First-principles data

Task: estimate the r2SCAN+rVV10 on rescaled rev-vdW-DF2 geometries result for Al substituting for one Si atom at a depth of 4.5 Å in Mo/Si-terminated tetragonal MoSi2(110) (remark: the same calculation in rev-vdW-DF2 missed its lab check on pure metals).
Answer: substitution energy (Al taken from solid Al, Si returned to solid Si) 0.15 eV

Q: What does rev-vdW-DF2 give for Hf_Pt in Pt(111) (site depth 4.6 Å) (remark: this method missed its lab check on pure metals)?
A: The substitution energy (Hf taken from solid Hf, Pt returned to solid Pt) is -4.62 eV.

Q: What does RPBE on rescaled rev-vdW-DF2 geometries give for substitutional Cu on one Sc site 4.8 Å below the Sc-terminated ScSi(010) surface (axes c < a < b, Cu relaxes off the site) (remark: the same calculation in rev-vdW-DF2 missed its lab check on pure metals; run without spin, though it may be magnetic)?
A: The substitution energy (Cu taken from solid Cu, Sc returned to solid Sc) is 2.48 eV.

Task: estimate the rev-vdW-DF2 result for Ta_Rh in Rh(111) (site depth 2.2 Å) (remark: this method missed its lab check on pure metals).
Answer: substitution energy (Ta taken from solid Ta, Rh returned to solid Rh) -2.64 eV and segregation energy (from the like site 4.3 Å deep, negative if this site is favored) -0.56 eV

Task: estimate the rev-vdW-DF2 result for Zn_Al in CoAl(110) (Al/Co-terminated, site depth 4.1 Å) (remark: this method missed its lab check on pure metals).
Answer: substitution energy (Zn taken from solid Zn, Al returned to solid Al) 1.21 eV

Task: estimate the RPBE on rescaled rev-vdW-DF2 geometries result for Cu_Ni in NiSi2(111) (Si-terminated, site depth 3.8 Å) (remark: the same calculation in rev-vdW-DF2 missed its lab check on pure metals).
Answer: substitution energy (Cu taken from solid Cu, Ni returned to ferromagnetic solid Ni) 1.81 eV

Task: estimate the r2SCAN+rVV10 on rescaled rev-vdW-DF2 geometries result for C_Zr in ZrSi2(021) (Si-terminated, site depth 4.6 Å) (axes c < a < b, C relaxes off the site) (remark: the same calculation in rev-vdW-DF2 missed its lab check on pure metals).
Answer: substitution energy (C taken from gaseous CH4 minus 2 H2, Zr returned to solid Zr) 6.86 eV

Task: estimate the RPBE on rescaled rev-vdW-DF2 geometries result for B_Al in RhAl(110) (Al/Rh-terminated, site depth 4.3 Å) (remark: the same calculation in rev-vdW-DF2 missed its lab check on pure metals).
Answer: substitution energy (B taken from gaseous BH3 minus 3/2 H2, Al returned to solid Al) 1.98 eV

Q: What does RPBE on rescaled rev-vdW-DF2 geometries give for substitutional Rh on one Si site 4.5 Å below the Si-terminated CoSi2(111) surface (remark: the same calculation in rev-vdW-DF2 missed its lab check on pure metals; the thin clean slab is slightly more stable with its upper planes slid)?
A: The substitution energy (Rh taken from solid Rh, Si returned to solid Si) is 0.20 eV and the segregation energy (from the like site 6.1 Å deep, negative if this site is favored) is -0.02 eV.

Task: estimate the rev-vdW-DF2 result for C substituting for one Ta atom in the first layer of the Ta(110) surface (C displaced from the lattice site after relaxation) (remark: this method missed its lab check on pure metals).
Answer: substitution energy (C taken from gaseous CH4 minus 2 H2, Ta returned to solid Ta) 1.38 eV and segregation energy (from the like site 4.6 Å deep, negative if this site is favored) -1.52 eV

Task: estimate the RPBE on rescaled rev-vdW-DF2 geometries result for Sb_Al in IrAl(110) (Al/Ir-terminated, site depth 4.4 Å) (remark: the same calculation in rev-vdW-DF2 missed its lab check on pure metals).
Answer: substitution energy (Sb taken from gaseous SbH3 minus 3/2 H2, Al returned to solid Al) 2.71 eV

Task: estimate the BEEF-vdW on rescaled rev-vdW-DF2 geometries result for O substituting for one Ru atom in the first layer of the Ru(0001) surface (O displaced from the lattice site after relaxation) (remark: the same calculation in rev-vdW-DF2 missed its lab check on pure metals).
Answer: substitution energy (O taken from gaseous H2O minus H2, Ru returned to solid Ru) 0.98 eV and segregation energy (from the like site 4.2 Å deep, negative if this site is favored) -2.88 eV